First-principles data

polar orthorhombic (Pca21) HfO2 with Y on 6.25% of the cation sites and Ta on 6.25% of the cation sites, (001) film at +2% biaxial strain, one quasi-random Hf28Y2Ta2O64 cell / r2SCAN+rVV10 / mean polar displacement of the anions from their fluorite sites 0.260 Å
polar orthorhombic (Pca21) HfO2 with Sn on 6.25% of the cation sites, (111) film at -2% biaxial strain, one quasi-random Hf30Sn2O64 cell / r2SCAN+rVV10 / mean polar displacement of the anions from their fluorite sites 0.297 Å